Task: estimate the rev-vdW-DF2 result for Au at the Pt position in LiLaPtSn intermetallic (space group F-43m) (1 out of 8) (remark: doubtful: it includes the strain energy of another functional's geometry).
Answer: substitution energy 0.96 eV

Q: What does DFT-r2SCAN give for the (110) surface of Co2GaAl (space group Fm-3m) (4.0 Å film)?
A: The magnetic moment is 0.67 μ_B/atom.

Task: estimate the r2SCAN+SOC result for an As1 Li2 S4 Tl1(1 0 0) slab (space group I-42m) (13.2 Å thin film).
Answer: CBM depth below vacuum 4.28 eV

Task: estimate the r2SCAN+D3(BJ) result for the (0 1 0) surface plane of tantalum niobium molybdenum silicide (TaNb2Mo2Si10) (space group Fmmm) (8.0 Å thin film).
Answer: density of states N(E) averaged over approximately EF ± 0.2 eV 0.398 states/eV per atom

Q: What does DFT-PBEsol give for Fe at the Ni position in B1 C1 Ni1 Tb1 (space group P4/nmm) (1 out of 8)?
A: The cell parameter a is 3.507 Å, the unit cell dimension c is 7.470 Å, the mean dopant–neighbour distance over the 4 closest atoms is 2.017 Å and the ΔV_atom/V_atom is -0.144 %.

Task: estimate the DFT-r2SCAN result for barium lanthanum antimonide (BaLa5Sb6) (space group C2/m).
Answer: mean atomic volume 36.6 Å^3/atom

Q: What does vdW-DF-C09 give for F at the O position (site 2 of 2) in tantalum vanadium molybdenum oxide (TaV2MoO6) (space group P1) (1 out of 18) (remark: doubtful: it includes the strain energy of another functional's geometry)?
A: The substitution energy is 1.26 eV.

Task: estimate the DFT-HSE06 result for cesium indium bismuth iodide (Cs2InBiI6) (space group R3) (remark: doubtful).
Answer: calculated VBM–CBM gap 1.31 eV

Q: What does rVV10 give for a two-dimensional (2D) nanosheet of Mo1 S3 Ta1 Te1 (space group P2/m) (3-layer-thick film)?
A: The cleavage energy Ecl is 0.52 J/m^2.

Task: estimate the DFT-r2SCAN result for the (1 1 0) surface plane of TiAuAl intermetallic (space group F-43m) (12.8 Å thin film).
Answer: nearest-neighbor distance averaged over all atoms 2.584 Å, geometric slab thickness excluding atomic radii 10.70 Å and minimum distance between any two atoms 2.526 Å

Task: estimate the HISS result for scandium indium gallium nitride (ScInGaN3) (space group P3m1).
Answer: calculated widest gap in the density of states around EF 2.766 eV and calculated E_LUMO − E_HOMO 2.766 eV

Q: What does BLYP give for NiGaSnSiO6 (space group R3)?
A: The density of states N(E) averaged over approximately EF ± 0.4 eV is 0.317 states/eV per atom, the spin polarization near the Fermi level is -44.77 % and the highest spin magnetic moment among all atomic sites is 1.501 Bohr magnetons.